{"compound": "α-cristobalite SiO2(101) with 4.9 Q³ silanols/nm²", "system": "surface O atom (bonded to Si, and to Y of the adsorbate; accepting an H bond from O; 0.3 Å below the adsorbate-free surface's top heavy atom) beside the adsorbed product of the step O-H* + YCp3 → O-Y(C5H5)2* + CpH, adsorption density 0.61 nm⁻²", "method": "r²SCAN on r²SCAN+rVV10 geometries", "remark": "the product may have lower forms", "Bader charge of O (ground state) [e]": -1.55, "Bader charge of O (with the core hole, counting its charge) [e]": -0.87}
{"compound": "a-SiO2 between two Mo(110) contacts (1.8 extra O/nm²)", "system": "O atom (bonded to 2 Si at 1.64 to 1.66 Å with an angle of 123°; 2.8 Å from the defect's centre; 3.2 Å into the amorphous SiO2 from the electrode's outer plane) at N on O's site (1.5 Å outside the electrode's outer plane) in a stack", "method": "r2SCAN", "remark": "one small model of the interface; the stack has a lower, rebuilt form", "Bader charge of O (ground state) [e]": -1.68, "gain of electrons on the atom with a core hole (in the bands within about 1 eV of the Fermi level)": -0.01}
{"compound": "clean (-111) face of HfO2 in the monoclinic phase", "system": "surface O atom (bonded to 3 Hf, and to Ga of the adsorbate; 0.3 Å below the adsorbate-free surface's top heavy atom) beside the adsorbed product of the step GaEt3 → GaEt2* + Et*, adsorption density 0.76 nm⁻²", "method": "r²SCAN on r²SCAN+rVV10 geometries", "remark": "the product may have lower forms", "Bader charge of O (ground state) [e]": -1.37, "Bader charge of O (with the core hole, counting its charge) [e]": -0.84}
{"compound": "monoclinic ZrO2", "space_group": "P21/c", "system": "Sc on Zr's site next to Ti on Zr's site, charge -1", "method": "r2SCAN", "Bader charge of O (one atom 4.2 Å from the defect's centre) [e]": -1.33}
{"compound": "ordered Hf0.5Zr0.5O2", "space_group": "Pc", "system": "defect pair of an Al-for-Zr substitution and a La-for-Hf substitution (Al_Zr–La_Hf), defect with net charge -2 in the polar orthorhombic polymorph, (001) planes occupied alternately by hafnium and zirconium", "method": "r2SCAN", "Bader charge of O (one atom 1.1 Å from the defect's centre) [e]": -1.44, "Bader charge of O (one atom 1.7 Å from the defect's centre) [e]": -1.43, "Bader charge of O (one atom 2.6 Å from the defect's centre) [e]": -1.31, "Bader charge of O (one atom 2.7 Å from the defect's centre) [e]": -1.33, "Bader charge of O (one atom 3.0 Å from the defect's centre) [e]": -1.30, "Bader charge of O (one atom 3.1 Å from the defect's centre, the lower in value of 2 sorts there) [e]": -1.43}
{"compound": "beta-gallium oxide", "system": "defect pair of a Be-for-Ga substitution and a Cl-for-O substitution (Be_Ga–Cl_O), 0 charge state, on the gallium site coordinated by 4 O at 1.84 to 1.87 Å and the oxygen site coordinated by 3 Ga at 1.84 to 1.94 Å", "method": "r2SCAN", "Bader charge of O (mean over 3 atoms 2.1 Å from the defect's centre) [e]": -1.43, "Bader charge of Ga (mean over 3 atoms 3.0 Å from the defect's centre) [e]": 1.93, "Bader charge of O (one atom 3.0 Å from the defect's centre) [e]": -1.29, "Bader charge of O (one atom 3.1 Å from the defect's centre) [e]": -1.29, "Bader charge of Ga (one atom 3.1 Å from the defect's centre) [e]": 1.96, "Bader charge of O (one atom 3.8 Å from the defect's centre) [e]": -1.30}
{"compound": "clean (111) surface of iridium", "system": "O atom (in CO; bonded to C) of reacted Co(CO)3(NO) (split into C2CoNO3 (on Ir) and CO (on Ir)), adsorption density 0.98 nm⁻²", "method": "r²SCAN on r²SCAN+rVV10 geometries", "remark": "other products may be lower", "Bader charge of O (ground state) [e]": -1.11, "Bader charge of O (with the core hole, counting its charge) [e]": -0.69, "adsorbate's gain of Bader electrons with the core hole (which overstates the charge transfer)": 0.96}
{"compound": "Si(111), with one H on each top Si atom", "system": "O atom (in C3H7O; bonded to C, and to Si of the surface) of reacted acetone (turned into C3H7O (with H from the slab, on Si)), coverage 0.87 per nm²", "method": "r²SCAN on r²SCAN+rVV10 geometries", "remark": "other products may be lower", "Bader charge of O (ground state) [e]": -1.39, "Bader charge of O (with the core hole, counting its charge) [e]": -0.81, "adsorbate's gain of Bader electrons with the core hole (which overstates the charge transfer)": 0.21}
{"compound": "clean (111) surface of copper", "system": "O atom (bonded to N, and to Cu of the surface) of intact adsorbed Co(CO)3(NO), adsorption density 1.14 nm⁻²", "method": "r²SCAN on r²SCAN+rVV10 geometries", "Bader charge of O (ground state) [e]": -0.57, "Bader charge of O (with the core hole, counting its charge) [e]": -0.49, "adsorbate's gain of Bader electrons with the core hole (which overstates the charge transfer)": 0.93}
{"compound": "hydroxylated (0001) surface of α-Al2O3 with a bridging OH density of 15.3 nm⁻²", "system": "O atom (in C4H10AlO4; bonded to 2 O) of the adsorbed product of the step O-AlMe(OiPr)* + O3 → O-AlMe(OCMe2-OOOH)* (earlier: AlMe2(OiPr) monomer binds at O-H and loses Me as CH4), adsorption density 0.73 nm⁻²", "method": "r²SCAN on r²SCAN+rVV10 geometries", "remark": "the product may have lower forms", "Bader charge of O (ground state) [e]": -0.07}
{"compound": "MgO", "space_group": "Fm-3m", "system": "Na on Mg's site next to Sc on Mg's site, charge 0, atom: O with 4 Mg at 2.03 to 2.14 Å, 1 Sc at 2.08 Å and 1 Na at 2.24 Å, 2.1 Å from the defect", "method": "r2SCAN", "Bader charge of O (ground state) [e]": -1.58, "change in the Bader charge of O (from the perfect crystal) [e]": 0.09}
{"compound": "hydroxylated wurtzite ZnO(10-10), with 3.0 terminal OH, 3.0 bridging OH and 3.0 H2O per nm²", "system": "surface O atom (bonded to H and Zn, and to Zr of the adsorbate; accepting an H bond from O; 0.1 Å above the adsorbate-free surface's top heavy atom) beside the adsorbed product of the step O-H* + Zr(NMe2)4 → O-Zr(NMe2)3* + HNMe2, coverage 0.75 per nm²", "method": "r²SCAN on r²SCAN+rVV10 geometries", "remark": "the product may have lower forms", "Bader charge of O (ground state) [e]": -1.36, "Bader charge of O (with the core hole, counting its charge) [e]": -0.85}
{"compound": "clean rutile TiO2(110)", "system": "surface O atom (bonded to H and 2 Ti; level with the adsorbate-free surface's top heavy atom) beside the adsorbed product of the step H2 → H* + H* (H2 dissociates at a bond to H), adsorption density 0.87 nm⁻²", "method": "r²SCAN on r²SCAN+rVV10 geometries", "remark": "the product may have lower forms", "Bader charge of O (ground state) [e]": -1.27, "Bader charge of O (with the core hole, counting its charge) [e]": -0.80}
{"compound": "hydroxylated bixbyite Y2O3(111), with 3.1 bridging OH per nm²", "system": "surface O atom (bonded to H and 3 Y; 0.6 Å below the adsorbate-free surface's top heavy atom) beside reacted EtSH (split into C2H5S (on Y) and H (on O)), coverage 0.52 per nm²", "method": "r²SCAN on r²SCAN+rVV10 geometries", "remark": "other products may be lower", "Bader charge of O (ground state) [e]": -1.42, "Bader charge of O (with the core hole, counting its charge) [e]": -0.93}
{"compound": "clean (111) surface of Cu2O", "system": "O atom (bonded to H and C; donating an H bond to O) of intact adsorbed acetic acid, adsorption density 0.81 nm⁻²", "method": "r²SCAN on r²SCAN+rVV10 geometries", "remark": "another termination may be more stable; the surface is metastable, as it has a lower form; includes a rearrangement of the slab", "Bader charge of O (ground state) [e]": -1.25}
{"compound": "amorphous InGaZnO4 bearing 6.9 OH groups per square nanometer", "system": "surface O atom (bonded to H and In, and to Al of the adsorbate; level with the adsorbate-free surface's top heavy atom) beside the adsorbed product of the step O-H* + O-AlEt2* → (O)2AlEt* + C2H6 (earlier: AlEt3 monomer binds at O-H and loses Et as C2H6), adsorption density 0.86 nm⁻²", "method": "r²SCAN on r²SCAN+rVV10 geometries", "remark": "one small patch, and a learned potential made the glass; the surface is metastable, as it has a lower form; the product may have lower forms", "Bader charge of O (ground state) [e]": -1.38, "Bader charge of O (with the core hole, counting its charge) [e]": -0.87}
{"compound": "hydroxylated bixbyite In2O3(111) substrate with 3.4 × 10¹⁴ bridging OH groups/cm²", "system": "surface O atom (bonded to 3 In, and to Ga of the adsorbate; 0.4 Å below the adsorbate-free surface's top heavy atom) beside the adsorbed product of the step O-GaMe2* + H2O → O-GaMe(OH)* + CH4 (earlier: GaMe3 binds at O-H and loses Me as CH4), adsorption density 0.56 nm⁻²", "method": "r²SCAN on r²SCAN+rVV10 geometries", "remark": "the product may have lower forms", "Bader charge of O (ground state) [e]": -1.30, "Bader charge of O (with the core hole, counting its charge) [e]": -0.81}
{"compound": "hexagonal lanthanum oxide", "space_group": "P-3m1", "system": "defect pair of an Y-for-La substitution and an O monovacancy (Y_La–V_O), q = +2, 4-fold coordinated O site, host O–La bond lengths 2.37–2.45 Å", "method": "r2SCAN", "Bader charge of O (mean over 3 atoms 2.0 Å from the defect's centre) [e]": -1.40, "Bader charge of La (mean over 3 atoms 3.2 Å from the defect's centre) [e]": 2.06, "Bader charge of O (mean over 3 atoms 3.3 Å from the defect's centre) [e]": -1.44, "Bader charge of O (mean over 3 atoms 3.9 Å from the defect's centre) [e]": -1.43, "Bader charge of La (mean over 4 atoms 4.0 Å from the defect's centre) [e]": 2.10, "Bader charge of La (mean over 2 atoms 4.7 Å from the defect's centre) [e]": 2.10}
{"compound": "tetragonal SrTiO3", "space_group": "I4/mcm", "system": "F on O's site next to a vacancy of Ti, charge -3, on the O site with 2 Ti at 1.96 Å and 4 Sr at 2.67 to 2.85 Å", "method": "r2SCAN", "Bader charge of O (mean over 4 atoms 2.3 Å from the defect's centre) [e]": -1.22, "Bader charge of Sr (mean over 2 atoms 2.7 Å from the defect's centre) [e]": 1.63, "Bader charge of Sr (mean over 2 atoms 2.9 Å from the defect's centre) [e]": 1.62, "Bader charge of Ti (one atom 3.0 Å from the defect's centre) [e]": 2.27, "Bader charge of O (one atom 3.1 Å from the defect's centre) [e]": -1.22, "Bader charge of O (mean over 3 atoms 3.4 Å from the defect's centre) [e]": -1.32}
{"compound": "monoclinic HfO2(010) sandwiched between TiN(001) electrodes with an excess of 7.5 O atoms/nm²", "system": "O atom (bonded to 1 H at 0.99 Å, 1 Ti at 2.04 Å and 2 Hf at 2.25 to 2.51 Å; bonded to the added H; 2.2 Å into the monoclinic HfO2(010) from the electrode's outer plane) at interstitial H (2.1 Å into the monoclinic HfO2(010) from the electrode's outer plane) in a stack", "method": "r2SCAN", "remark": "one small model of the interface", "Bader charge of O (ground state) [e]": -1.30, "gain of electrons on the atom with a core hole (in the bands within about 1 eV of the Fermi level)": 0.00}